Crystal	Space group	Theory	Remark	Energy of mixing from Ca2Sb2O2Se3 and Sr2Sb2O2Se3 in the C2/m structure [meV/atom]
monoclinic SrCaSb<sub>2</sub>O<sub>2</sub>Se<sub>3</sub>	Cm	OFR2	doubtful: the cell and its end members may not have kept one structure	3.101